First-principles data

Formula & Symmetry & Method & Formation energy from the elements [eV atom⁻¹] \\
\hline
K$_2$AcRhO$_5$ & Immm & r²SCAN & -1.90 \\
Ta$_2$Nb$_5$Al & I4/mmm & r²SCAN & -0.06 \\
BaCu2MnBr8 & C2/m & r²SCAN+U+rVV10 & -1.08 \\
Sc$_8$PdIn$_3$ & P6$_3$mc & r²SCAN & -0.52 \\
C$_6$H$_2$Ag$_2$N$_2$O$_4$ & P4$_3$ & r²SCAN+rVV10 & -0.35 \\
Sc$_4$Sb$_3$Te & Cmmm & r²SCAN+rVV10 & -1.21 \\
C$_{15}$H$_{17}$Cl$_2$NO & Cc & r²SCAN+rVV10 & -0.10 \\
Nb2RhIrGe2 & Pm & r²SCAN & -0.70 \\
HfTiAsP & P$\bar{3}$m1 & r²SCAN & -1.29 \\
Zr$_3$Co$_8$Ir & R3m & r²SCAN & -0.25 \\
K3H2Br & P-3m1 & r²SCAN+rVV10 & -0.84 \\
Ti$_5$CrSb$_2$ & I4/mcm & r²SCAN & -0.39 \\
BaMgPd2In4 & Amm2 & r²SCAN & -0.53 \\
TiNb2B4 & Immm & r²SCAN & -0.95 \\
BaAg$_2$TiO$_4$ & I222 & r²SCAN & -2.08 \\
AgMn$_2$Se$_4$ & Fd$\bar{3}$m & r²SCAN & -0.60 \\